Computed values

Compound	System	Functional	Remark	Distance of the departing nitrogen atom from the attacked boron atom [Å]	Distance between the attacked B and the S of the molecule [Å]	S(molecule)–H(transferred) distance [Å]	Distance of the transferred hydrogen atom from the leaving nitrogen atom [Å]
sp²-bonded amorphous BN	reaction B-N + H2S → B-SH + H-N of one molecule with one B-N bond, at one 1.41 Å bond picked for a low transition state, with the attacked B bonded to 3 N, and the leaving N to 3 B at angles of 112° and 123° to the bond, with the molecule beside it, before it reacts	r2SCAN+rVV10	the glass is a bond-switching model	1.41	3.65	1.35	2.90